[r²SCAN] osmium (P63/mmc), freestanding 0.65 nm thick membrane with (0001) surface orientation, made, 3 atomic layers, with 7.7 Cl atoms/nm² adsorbed in an ordered layer on the top face: adsorption height of Cl relative to the highest film atom = 2.08 angstrom, shortest Cl–Os adsorbate–substrate distance = 2.39 angstrom